- MoWFe₂Ga₄Ge₄ in I4̄2m: DFT-LDA calculated energy gap 0.00 eV
- Lu₂In₃Ga₃ in Pmm2: WC calculated energy gap 0.00 eV